Computed values

Q: What does TASK give for an O vacancy with added H near the interface of amorphous Al2O3 on β-Ga2O3(-201) (3.1 Å into the amorphous Al2O3 from interface 1) (remark: one site in one model; one charge is only metastable; the passivant doesn't stay bonded at the defect; the same calculation in HSE06 missed its lab check)?
A: The (+2/+1) CTL referenced to the VBM of β-Ga$_{2}$O$_{3}$ is -0.14 eV.

Q: What does HSE06 hybrid DFT give for an O vacancy defect near the interface of an amorphous SiO$_{2}$ film with a β-Ga$_{2}$O$_{3}$($\bar{2}$01) substrate (d = 3.1 Å from interface 2 into a-SiO$_{2}$, local coordination 2 × Si) (remark: one site in one model; one charge is only metastable; includes a wider rearrangement of the stack; its rebonding leaves an atom further out short of a bond; not converged with the cell's size; this method missed its lab check)?
A: The (+2/+1) CTL referenced to the VBM of β-Ga$_{2}$O$_{3}$ is 4.48 eV, the transition level below conduction band of β-Ga2O3 (+2/+1) is -0.28 eV, the ε(+2/+1) − E$_{VBM}$, a-SiO$_{2}$ is 4.93 eV and the depth of the (+2/+1) defect level below the conduction band edge of amorphous SiO$_{2}$ is 2.54 eV.